DFT results

| crystal | symmetry | method | remark | energy of formation [eV per atom] |
|---|---|---|---|---|
| CaCd3Zn | I4mm | r2SCAN | - | -0.22 |
| NaAgGa2S2Te2 | C2 | r2SCAN+D3(BJ)-ATM | - | -0.70 |
| Ca2VO4 | I4/mmm | rMS-RPBEl | - | -2.65 |
| ordered Mg0.6Cd0.4O | I4/mmm | r2SCAN | - | -2.23 |
| ordered ZnSe0.25Te0.75 | I-42m | r2SCAN | - | -0.62 |
| MgCd7SSe7 | P3m1 | mBEEF | - | -0.78 |
| K2ZnCdSTe2 | Cm | r2SCAN | - | -0.98 |
| pyrite-type PtP2 | Pa-3 | MS-PBEl | - | -0.72 |
| BaPtSnGe2 | I4mm | HSE06 | - | -0.69 |
| TaCuAl | Imma | optB86b-vdW | doubtful: it includes the strain energy of another functional's geometry | -0.26 |
| CaLaZn4 | Imm2 | r2SCAN | - | -0.36 |
| Heusler Co2FeSn | - | HSE06 | - | -0.23 |
| ordered ZnSe0.5Te0.5 | P-4m2 | r2SCAN | - | -0.68 |
| GdScO2 | R-3m | SevenNet-l3i5 (machine-learned potential) | - | -2.90 |
| Pd4AgAl5 | P4/mmm | r2SCAN+rVV10 | - | -0.72 |
| Ti2AlSn | I-4m2 | r2SCAN | - | -0.38 |